With r2SCAN meta-GGA, we obtain for the VRu2Ir(110) surface (space group Cmcm, no. 63) a surface energy σ of 2.64 J m⁻².
Calculations on the YPtAs(10-11) surface (space group P-6m2, no. 187) with r2SCAN meta-GGA yield a surface energy σ of 1.04 J m⁻².
Calculations on the Ni2Pt8Cu3Zn2Al(201) surface (space group P4/mmm, no. 123) with r2SCAN meta-GGA yield a surface energy σ of 1.89 J m⁻².
Calculations on the Cu3Ta4O12(001) surface (space group C2/m, no. 12) with r2SCAN meta-GGA yield a surface energy σ of 0.51 J m⁻².
With DD-RSH-CAM with spin-orbit coupling, we obtain for BiAl(BO3)2 (space group R-3) a calculated bandgap difference (lowest direct − fundamental, DD-RSH-CAM) of 0.16 eV.
With r2SCAN meta-GGA, we obtain for the KWO3(11-21) surface (space group P63/mmc, no. 194) a surface energy σ of 0.80 J m⁻².
With r2SCAN meta-GGA, we obtain for Be4BPS4 (space group R3m, no. 160) a heat of formation of -0.99 eV per atom.
With r2SCAN meta-GGA, we obtain for LaNiO3 (space group Pbcm, no. 57) a modulus of rigidity (G) of 53 GPa and an elastic modulus (E) of 141 GPa.
Calculations on the FeRuIrGe(010) surface (space group P21/m, no. 11) with r2SCAN meta-GGA yield an electron work function of 4.90 eV.
Calculations on InW3O6 (space group P-1, no. 2) with r2SCAN meta-GGA yield a magnetic moment of 0.00 μ_B/atom.
Calculations on MgAlGe (space group Pnma) with r2SCAN meta-GGA yield an average volume per atom of 18.3 Å³ per atom.
With r2SCAN meta-GGA, we obtain for the Ta3Al3C(111) surface (space group Fd-3m, no. 227) (remark: on the Al side of (111), O next to Al and Ta, H to Ta) a DFT-r2SCAN reaction barrier for H2O dissociation from the adsorbed molecular precursor of 0.33 eV, an adsorption energy ΔE_ads of H2O dissociated into neighboring fragments, calculated with r2SCAN of -3.23 eV and a H2O dissociation TS energy (r2SCAN) of -0.48 eV.